We ran Meep, on r2SCAN with the gap of HSE06 on GaCsSe$_{2}$ [C2/c] and found that its wire grid polariser extinction ratio (ER) at 193 nm is 31.4 dB and its TM transmittance of the wire grid at 193 nm is 27 %.

When In3Ga3TeSe5Cl6 [P-1] is calculated with Meep, on r2SCAN with the gap of HSE06, the wire grid polariser extinction ratio (ER) at 193 nm is 46.4 dB and the TM transmittance of the wire grid at 193 nm is 27 %.

We ran Meep, on r2SCAN with the gap of HSE06 on KTaSb2O6 [Pa-3] and found that its wire grid polariser extinction ratio (ER) at 193 nm is 37.4 dB and its TM transmittance of the wire grid at 193 nm is 28 %.

We ran Meep, on r2SCAN with the gap of HSE06 on Sb$_{3}$AsO$_{6}$ [P2$_{1}$] and found that its wire grid polariser extinction ratio (ER) at 193 nm is 31.5 dB and its TM transmittance of the wire grid at 193 nm is 31 %.

We ran Meep, on r2SCAN+rVV10 with the gap of HSE06 on Hg2In4O2SeS4Cl2 [P1] and found that its wire grid polariser extinction ratio (ER) at 193 nm is 36.0 dB and its TM transmittance of the wire grid at 193 nm is 28 %.

We ran Meep, on r2SCAN with the gap of HSE06 on GaSeCl [Pnnm] (gap: HSE06, wavelength: 193, period: 100, width: 30, height: 150) and found that its wire grid polariser extinction ratio (ER) at 193 nm is 39.5 dB and its TM transmittance of the wire grid at 193 nm is 26 %.

We ran Meep, on r2SCAN with the gap of HSE06 on GaNaI$_{4}$ [I$\bar{4}$] and found that its wire grid polariser extinction ratio (ER) at 193 nm is 36.8 dB and its TM transmittance of the wire grid at 193 nm is 23 %.

When ordered KIn$_{0.5}$Ga$_{0.5}$S$_{2}$ [C2/c] (gap: HSE06, wavelength: 193, period: 100, width: 30, height: 150) is calculated with Meep, on r2SCAN with the gap of HSE06, the wire grid polariser extinction ratio (ER) at 193 nm is 36.9 dB and the TM transmittance of the wire grid at 193 nm is 24 %.

When FeGaN2 [Pna21] is calculated with Meep, on r2SCAN with the gap of HSE06, the wire grid polariser extinction ratio (ER) at 193 nm is 29.6 dB and the TM transmittance of the wire grid at 193 nm is 27 %.

We ran Meep, on r2SCAN with the gap of HSE06 on YScO3 [Ibca] and found that its wire grid polariser extinction ratio (ER) at 193 nm is 9.8 dB and its TM transmittance of the wire grid at 193 nm is 36 %.